First-principles data

We ran DFT-r2SCAN on HfCuSiAs (space group P4/nmm) (remark: +1.44 eV on another face) and found that its adsorption energy of H less that of Cl by r2SCAN is 0.93 eV.